{"compound": "Zr3Pd4Zn2", "space_group": "C2/m", "method": "r²SCAN", "real part of the dielectric constant at a wavelength of 633 nm": -2.2, "optical dielectric constant (imaginary part, 633 nm)": 16}
{"compound": "TmNiAl4", "space_group": "Cmcm", "method": "r²SCAN", "real part of the dielectric constant at a wavelength of 633 nm": 0.94, "optical dielectric constant (imaginary part, 633 nm)": 25}
{"compound": "Sn₂MgY₂", "space_group": "Immm, No. 71", "method": "r²SCAN", "real part of the dielectric constant at a wavelength of 633 nm": 5.3, "optical dielectric constant (imaginary part, 633 nm)": 17}
{"compound": "Cu₄MnMg", "space_group": "F4̄3m, No. 216", "method": "r²SCAN", "real part of the dielectric constant at a wavelength of 633 nm": -12, "optical dielectric constant (imaginary part, 633 nm)": 11}
{"compound": "Ga₇Zn₂Y₃", "space_group": "Cmmm, No. 65", "method": "r²SCAN", "real part of the dielectric constant at a wavelength of 633 nm": -0.86, "optical dielectric constant (imaginary part, 633 nm)": 26}
{"compound": "BaAg3S3", "space_group": "P63/m", "method": "r²SCAN+rVV10", "real part of the dielectric constant at a wavelength of 633 nm": 2.8, "optical dielectric constant (imaginary part, 633 nm)": 0.49}
{"compound": "Mo₃Nb₄Ti₄", "space_group": "C2/m, No. 12", "method": "r²SCAN", "real part of the dielectric constant at a wavelength of 633 nm": -4.5, "optical dielectric constant (imaginary part, 633 nm)": 22}
{"compound": "In₅Ca₆Ge", "space_group": "Cmmm, No. 65", "method": "r²SCAN", "real part of the dielectric constant at a wavelength of 633 nm": -10, "optical dielectric constant (imaginary part, 633 nm)": 12}